DFT results

Q: What does r2SCAN+rVV10 give for 1T-FeTe2 in P-3m1?
A: The largest local moment is 2.72 μB, the magnetisation μ_0M is 0.00 T, the unsigned degree of spin polarisation at E_F is 0.00 % and the energetic preference for ferromagnetism over the lowest-lying alternative ordering is -85 meV per magnetic atom.

Task: estimate the r²SCAN result for Ni3Sr4O10 in Cmce.
Answer: mass density 5.48 g/cm3, E_compound − E_competing phases 26 meV atom⁻¹ and cohesive energy per atom 4.96 eV atom⁻¹

Q: What does r²SCAN give for the (100) surface plane of CuK2As in Cmcm?
A: The surface energy γ is 0.28 J/m^2.

Q: What does r2SCAN+rVV10 give for Sn10Sr7As12 in P2/m?
A: The E_form is -0.75 eV atom⁻¹.

Q: What does r²SCAN give for Sn5Pt8Th10 in I4/mcm?
A: The magnetic moment per atom is 0.00 μB/atom.

Task: estimate the r²SCAN result for the (0001) surface plane of Zr5Sb3O in P6_3/mcm (remark: perhaps lowered by a distortion).
Answer: surface energy γ 0.97 J/m^2

Q: What does RPBE give for the (110) surface plane of Cd2AgNi in Fm-3m (remark: relaxed again to a volume 8% larger than its try's)?
A: The CO adsorption energy (RPBE) is -1.32 eV.

Q: What does HSE06 with spin-orbit coupling where it matters, over all directions give for ZnSO4 in I-4?
A: The average electron effective mass is 0.59 m_0.

Task: estimate the r²SCAN result for Ni8Zn3In3Sn10 in R3m.
Answer: mass density 8.15 g/cm3, E_compound − E_competing phases 16 meV atom⁻¹, cohesive energy per atom 3.56 eV atom⁻¹ and DOS at E_F 0.36 per eV per atom

Task: estimate the PBEsol result for V6CN in P-1.
Answer: shear modulus μ 89 GPa and Young modulus 237 GPa

Task: estimate the r²SCAN result for ZnGeP2 in P-4m2.
Answer: mass density 4.17 g/cm3, E_compound − E_competing phases 27 meV atom⁻¹ and cohesive energy per atom 3.29 eV atom⁻¹
Measurements on ZnGeP2 (chalcopyrite, I-42d) find a density of 4.17 g/cm³.

Task: estimate the r2SCAN with independent particles and HSE06's gap, at 589 nm result for SnCa7Ge12O32 in Cm (gap: HSE06, wavelength: 589, thickness: 500).
Answer: refractive index n at 589 nm (below the direct band gap) 1.91 and double refraction at 589 nm (if that is longer than the direct-gap wavelength) 0.033

Q: What does HSE06 give for Mg3GeS4 in Cmmm?
A: The theoretical VBM–CBM gap is 2.27 eV.

Q: What does r²SCAN give for Ga4V7O16 in R-3m (remark: the magnetic order is undecided)?
A: The largest local moment is 1.46 μB, the magnetisation μ_0M is 0.00 T and the unsigned degree of spin polarisation at E_F is 0.00 %.

Task: estimate the r2SCAN+U result for Mg5Cr7O16 in C2221.
Answer: E_form -2.62 eV atom⁻¹

Task: estimate the the study of doping limits (r2SCAN, against HSE06's band edges) result for Cu4K3RbTe4 in P-3m1.
Answer: E_pin(p-type) − E_VBM -1.21 eV and E_CBM − E_pin for n-type doping 1.09 eV